the gas-phase formation of GaFI<sub>2</sub> and HF from GaF<sub>2</sub>I and HI by protonolysis was studied in ωB97M-V//ωB97X-D3(BJ), where its reaction enthalpy at 298 K equals -41.0 kJ/mol, its Gibbs energy of reaction at 100 °C and 1 bar equals -38.6 kJ/mol, its Gibbs energy of reaction at 200 °C and 1 bar equals -37.8 kJ/mol, its Gibbs energy of reaction at 300 °C and 1 bar equals -36.9 kJ/mol and its Gibbs energy of reaction at 400 °C and 1 bar equals -36.0 kJ/mol.

SiH<sub>2</sub>Cl<sub>2</sub>* → SiH<sub>2</sub>Cl* + Cl* on Si-terminated C54-TiSi<sub>2</sub>(111) with preadsorbed C<sub>6</sub>H<sub>6</sub> at 1.7 nm⁻² (1.82 nm² cell) was studied in rev-vdW-DF2 (remark: this method missed its lab check on clean surfaces' barriers; the saddle has no imaginary mode on a rigid slab; the clean surface's value is doubtful; the clean surface's cell may differ in width), where its energy of the transition state less that on the clean surface, both relative to the gas equals -0.16 eV.

Within ωB97M-V//ωB97X-D3(BJ), the gas-phase dissociation Zr(NMe2)(OH)3⁺ → Zr(OH)3 + NMe2⁺ (rearranged) (remark: not checked against measurements) is found to have a dissociation energy at 0 K of 2.07 eV.

Within PBEsol ΔSCF on r²SCAN+rVV10 geometries, a C atom (in a molecule with no bond to the surface; bonded to O and 3 C) of intact adsorbed tBuOH on α-cristobalite SiO<sub>2</sub>(101) with 4.9 Q³ silanols/nm² (coverage 0.61 per nm²) (remark: not checked against measurements) is found to have a core-level C 1s binding-energy shift (relative to C bonded to O and 3 C in gaseous tBuOH) of 0.23 eV.

the precursor complex in the gas-phase ligand metathesis of TaHF<sub>4</sub> with BH<sub>3</sub> giving TaH<sub>2</sub>F<sub>3</sub> and BH<sub>2</sub>F (singlet) was studied in PW6B95-D3(BJ)//ωB97X-D3(BJ) (remark: not checked against measurements), where its enthalpy at 298 K relative to the separated reactants equals -159.5 kJ/mol.

Within DFT (LDA), HfO<sub>2</sub> in the antipolar Pbca structure, dual-substituted on the cation sublattice with 6.25% Sr and 12.5% Ta (stress-free, one quasi-random Hf26Ta4Sr2O64 cell) (remark: not checked against measurements) is found to have an energy relative to the polar Pca21 phase of -16.3 meV per formula unit.

Within r²SCAN ΔSCF, a missing O atom adjacent to Al substituting for Y (VO–AlY) in cubic Y<sub>2</sub>O<sub>3</sub> in Ia-3, #206 (charge -2, on the Y site with 6 O at 2.25 to 2.33 Å, atom: Y with 5 O at 2.24 to 2.44 Å, 2.2 Å from the defect) (remark: such values missed their lab check, which had only other elements) is found to have a core-level Y 3d binding-energy shift (relative to the same site in the perfect crystal) of -1.38 eV, a core-level Y 3d binding-energy shift (relative to the mean over Y's sites in the perfect crystal) of -1.41 eV, an initial-state part of the Y 3d shift (relative to the same site in the perfect crystal) of -0.58 eV and a final-state (screening) part of the Y 3d shift (relative to the same site in the perfect crystal) of -0.80 eV.

The recoil ejection of H2O from the surface of reconstructed amorphous Al<sub>2</sub>O<sub>3</sub> with OH, plus 5.4 HF per nm² (kick along the outward normal to the group H2O as a whole, which has no covalent bonds to the surface and whose O lies 0.96 Å below the highest atom, 1.11 nm² cell at 0 K, one trajectory after a recoil of 1.136 eV) was studied in r²SCAN molecular dynamics (remark: may be off, as the trajectory didn't conserve energy well; a learned potential made the glass), where its rise of the H2O (at 16.3 fs) equals 0.54 Å, its rise of the H2O (at 32.8 fs) equals 1.01 Å, its rise of the H2O (at 52.3 fs) equals 1.51 Å, its rise of the H2O (at 74.8 fs) equals 2.02 Å, its rise of the H2O (at 98.8 fs) equals 2.52 Å and its rise of the H2O (at 125.8 fs) equals 3.02 Å.

Within DFT-r2SCAN, Cu substituting for Ti (CuTi) in rutile (TiO<sub>2</sub>) (net spin 1 μB at charge -2 and 0 μB at charge -3) (remark: depends on the cell's size) is found to have a mass-weighted displacement ΔQ between the charge states (-2/-3) of 1.34 amu^½ Å and a largest displacement of an atom between the charge states (-2/-3) of 0.12 Å.

An O atom (bonded to 2 In and 1 Ga; 2.92 Å from the defect) at an O vacancy holding one H (charge +1; as H on metal; the missing O was bonded to 1 In and 2 Ga; nearest metals Ga at 1.7 Å, Ga at 1.8 Å, In at 2.6 Å, Ga at 3.3 Å and In at 3.7 Å) in amorphous oxide of In and Ga in the atomic ratio 1:5 was studied in HSE06 on r²SCAN geometries (remark: such values missed their lab check; a learned potential made the glass), where its quadrupole coupling C_Q of ¹⁷O equals 5.03 MHz.

Within DFT-HSE06, Zn substituting for Zr (ZnZr) in monoclinic ZrO<sub>2</sub> in P2<sub>1</sub>/c, #14 (net spin 0 μB at charge 0 and 1 μB at charge -1) (remark: one charge is never the lowest (negative U); one vibration describes it poorly; the host also self-traps holes; from an extrapolated curve; such barriers missed their lab check, and real ones can be far lower) is found to have a Marcus capture barrier (hole capture at charge -1) of 0.24 eV.

cubic SrTiO<sub>3</sub> (Pm-3m) doped with F on 1.23% of the O sites (6.2×10²⁰ cm⁻³) (periodic array of neutral dopants, at the undoped r2SCAN lattice, no spin-orbit coupling) was studied in TASK on r²SCAN geometries (remark: the same calculation in HSE06 missed its lab check; forms that distort the whole host were lower), where its Fermi level above the valence band edge equals 2.896 eV, its optical effective mass of the electrons equals 0.766 m_e and its unscreened plasma energy equals 1.06 eV.

the aqueous cleavage of the Si-O bond of SiF3-OHf(OH)3 (a cluster model of a silicate of Hf) by HF with H3O⁺ (3 further explicit waters, etchant at 1 mol/L, its parts already together, associative path) was studied in ωB97M-V/SMD//B3LYP-D4 (remark: this method missed its lab check; the metal has fewer neighbors than in many solids, so may react far more easily than its film; the metal may hold too few waters; forms with a further bridge, which can be much lower, were left out), where its Gibbs energy barrier at 25 °C (largest rise from the reactants or any minimum reached first) equals 37.1 kJ/mol and its log10 of the Eyring rate per bond in s⁻¹ (25 °C, 1 mol/L of preassociated etchant) equals 6.3.

Within RPBE on r²SCAN geometries, Ir substituting for Ti (IrTi) in TiSi in Pnma, #62 (rich limits set by the pure elements or spontaneous vacancies, ignoring other compounds) (remark: not checked against measurements) is found to have a solution energy (Ti-rich, Ir from bulk Ir) of 1.68 eV and a solution energy (Si-rich, Ir from bulk Ir) of 0.20 eV.

Within binary-encounter-Bethe (BEB) theory on G0W0 levels//ωB97X-D3(BJ), gaseous WClBr2 (name: dibromochlorotungsten) (remark: not checked against measurements) is found to have a total electron-impact ionization cross section at 10 eV of 0.314 Å², a total electron-impact ionization cross section at 12 eV of 1.01 Å², a total electron-impact ionization cross section at 15 eV of 3.88 Å², a total electron-impact ionization cross section at 20 eV of 8.36 Å², a total electron-impact ionization cross section at 30 eV of 13.6 Å² and a total electron-impact ionization cross section at 50 eV of 17.1 Å².

Vacancy-assisted Rh migration in MoC in P-6m2, #187 (on C's site, paired with a vacancy of C) was studied in PBEsol on r²SCAN geometries (remark: the same calculation in r2SCAN missed its lab check; an upper bound), where its activation energy of diffusion at a fixed vacancy concentration equals 1.79 eV.

Within DFT-r2SCAN, the recoil ejection of I from the surface of H/Si(111) (initially one H atop each surface Si) with 0.9 × 10¹⁴ cm⁻² of the H replaced by I (kick along the outward normal to the I atom, which has 1 I-Si bond to the surface and is outermost, 1.15 nm² cell at 0 K) (remark: this method missed its lab check on differences between elements' cohesive energies) is found to have a frozen-atom removal energy (to take neutral I far away with every atom frozen) of 3.10 eV.

interstitial O near the interface of amorphous HfO2 on amorphous InGaZnO4 (0.7 Å into the amorphous InGaZnO4 from interface 1, bonded to 1 In + 1 O at charge +1, bonded to 1 Ga + 1 In + 1 Zn at charge -2) was studied in TASK (remark: one site in one model; the glass itself may hold the carrier; the same calculation in HSE06 missed its lab check), where its transition level above valence band of amorphous InGaZnO4 (+1/0) equals 0.52 eV.

Within ωB97X-D3(BJ), the gas-phase protolysis Si(CH3)3(N(CH3)2) + HBr → SiBr(CH3)2(N(CH3)2) + CH4 is found to have a reaction entropy at 298 K and 1 bar of -10.8 J/(mol K) and a zero-point contribution to the reaction enthalpy of 10.2 kJ/mol.

H in an interstitial position adjacent to O substituting for C (H<sub>i</sub>–O<sub>C</sub>) in 4H-SiC in P6<sub>3</sub>mc, #186 (on the hexagonal site of C, net spin 0 μB at charge +3 and 1 μB at charge +2) was studied in DD-r²SCAN (remark: one charge is never the lowest (negative U); the pair isn't bound at some charges), where its transition level above valence band (+3/+2) equals 1.50 eV and its transition level below conduction band (+3/+2) equals 2.01 eV.

Within RPBE on r²SCAN geometries, Al in an interstitial position (Al<sub>i</sub>) in HfB<sub>2</sub> in P6/mmm, #191 (remark: not checked against measurements; may not be converged with the cell's size; it pushes an atom of B off its site) is found to have a solution energy (against bulk Al) of 8.85 eV.

Within r²SCAN on HSE06 geometries, Ga substituting for Al adjacent to C substituting for N (GaAl–CN) in w-AlN (charge +1, spin 1, about C1 symmetry, nucleus: N with 4 Al at 1.86 to 1.91 Å, 3.07 Å from the atom with the most spin) (remark: in a test radical the isotropic part was over 25% off the all-electron value) is found to have an isotropic ¹⁴N hyperfine coupling a of 3.16 MHz and an axial ¹⁴N hyperfine coupling b (A∥ = a + 2b) of 1.96 MHz.

Within HSE06 ΔSCF on r²SCAN geometries, a Zn atom (neighbours O at 1.91, 1.94, 2.16 and 2.26 Å; nearest metal Zn at 2.87 Å; 1.75 Å from the defect) at an O vacancy (charge +2; the missing O was bonded to 3 In and 1 Zn; nearest metals Zn at 1.8 Å, In at 2.5 Å, In at 2.7 Å, In at 2.7 Å and Zn at 3.0 Å) in amorphous In-Zn oxide (In:Zn = 1:1) (remark: not checked against measurements; a learned potential made the glass; includes a lasting rearrangement of the glass; without the cell's charged background, about 0.2 eV higher per unit of positive charge) is found to have a core-level Zn 2p binding-energy shift (relative to its element's mean in the defect-free film) of 1.17 eV.

an added K atom in a-ZnSnO<sub>3</sub> (charge +1, mean over cells' lowest sites) was studied in DFT-r2SCAN (remark: a learned potential made the glass), where its Bader charge of K equals 0.81 e and its net spin moment equals 0.0 μB.

Within optB88-vdW//rev-vdW-DF2, the reaction Al(CH3CH(CH2)CH3)(MeCp)* → Al(CH3CH(CH2)CH3)* + (MeCp)* on Al/Sc-terminated Al3Sc(111) (remark: the same calculation in rev-vdW-DF2 missed its lab check; no saddle, as the path falls straight to the products) is found to have an energy of the proposed path's top above the adsorbed reactant of 0.14 eV.

Within ωB97X-D3(BJ), the gas-phase oxidative addition of H<sub>2</sub>S to Ni(CO)<sub>3</sub> to form NiH(SH)(CO)<sub>3</sub> (remark: a species has a lower, rearranged form) is found to have a Hirshfeld charge on the Ni in the product of -0.02 e.

Within rev-vdW-DF2, Pd in place of one Si atom 3.5 Å below the Ni-terminated δ-Ni2Si(100) surface (axes b < a < c) is found to have a height of Pd above the clean surface's top atoms of -3.74 Å, a displacement of Pd from the lattice site of 0.22 Å, a distance from Pd to the nearest Ni of 2.43 Å, a distance from Pd to the nearest Si of 2.76 Å, a Bader charge of Pd of -0.35 e and a largest displacement of a host atom of 0.24 Å.

monoclinic Hf<sub>0.5</sub>Zr<sub>0.5</sub>O<sub>2</sub>, space group P21/c, with Al on 12.5% and Mo on 6.25% of cation sites (stress-free, one quasi-random Hf13Zr13Al4Mo2O64 cell) was studied in r²SCAN+rVV10, where its mean Born effective charge of Al equals 3.40 e, its mean Born effective charge of Hf equals 5.21 e, its mean Born effective charge of Zr equals 5.23 e, its mean Born effective charge of Mo equals 6.05 e and its mean Born effective charge of O equals -2.52 e.

Within HSE06-D3(BJ)//r²SCAN+rVV10 with a ωB97M-V cluster correction, the etch step (*Ge)2(*SiH)Ge• + CHF3(g) → (*Ge)2(*SiH)GeF + CHF2(g) (the dangling bond taking F from CHF3) on H-terminated Si<sub>0.5</sub>Ge<sub>0.5</sub>(100)-(2×1) with one H per dimer atom (1.22 nm² cell) (remark: r2SCAN+rVV10 missed its lab check on barriers; one random arrangement of the alloy; semilocal DFT tends to lower or remove radicals' barriers) is found to have an activation barrier (from the adsorbed state) of 1.88 eV, a transition-state energy (relative to the separated reactants) of 1.71 eV, a reverse barrier (from the adsorbed products) of 1.17 eV and an overall barrier (largest rise from any state to a later one, desorption included) of 1.88 eV.

γ-InSe (R3m) with 6.25 % of the In atoms substituted by Zn, i.e. 1.1×10²¹ Zn per cm³ (bulk layered crystal, periodic array of neutral dopants, site beside 3 Se and 1 In (in its layer's lower half, along z), at the undoped r2SCAN+rVV10 lattice, site symmetry 3m, no spin-orbit coupling) was studied in TASK on r²SCAN+rVV10 geometries (remark: not checked against measurements; another form is close in energy, and other methods may prefer it), where its shift of the valence band edge on doping (aligned at the host's cores) equals 0.203 eV, its spectral weight kept by the valence band edge equals 92 %, its share of the valence band edge on Zn equals 2.6 %, its spin splitting of the valence band edge (minority minus majority) equals 0.051 eV, its shift of the conduction band edge on doping (aligned at the host's cores) equals 0.090 eV and its spectral weight kept by the conduction band edge equals 93 %.

An O atom (neighbours In at 2.06 Å (which has 5 O), In at 2.17 Å (6 O), In at 2.25 Å (6 O), In at 2.30 Å (5 O)) in amorphous oxide of In and Zn in the atomic ratio 2:1 (defect-free, quenched sample 7, 1 eV broadening, energy scale calibrated to ZnO's measured peak) was studied in r²SCAN with half a core hole (remark: such values missed their lab check; a learned potential made the glass), where its onset of the O K-edge absorption (where the cross-section reaches 0.25 Mb) equals 531.49 eV, its centroid of the O K-edge absorption (over 528 to 548 eV) equals 538.56 eV, its peak energy of the O K-edge absorption (1st of 4 peaks) equals 533.4 eV, its peak energy of the O K-edge absorption (2nd of 4 peaks) equals 538.4 eV, its peak energy of the O K-edge absorption (3rd of 4 peaks) equals 541.2 eV and its peak energy of the O K-edge absorption (4th of 4 peaks) equals 544.9 eV.

A Ga atom (bonded to 4 O; 3.33 Å from the defect) at an O vacancy holding one H (charge -1; as H on metal; the missing O was bonded to 2 In and 1 Zn; nearest metals In at 1.5 Å, In at 1.8 Å, Zn at 2.1 Å, Ga at 3.3 Å and Zn at 3.5 Å) in amorphous InGaZnO4 of low density (5.24 g/cm³) was studied in DFT-r2SCAN (remark: not checked against measurements; a learned potential made the glass; it may ionize in a larger cell; metals trap two of the electrons, and in HSE06 such forms are almost never as stable as charge +1; without the cell's charged background, about 0.2 eV higher per unit of positive charge; with the core hole its sign may differ), where its initial-state Ga 1s binding-energy shift (relative to its element's mean in the defect-free film) equals -0.06 eV and its initial-state Ga 1s binding-energy shift (relative to the same atom without the defect) equals 0.02 eV.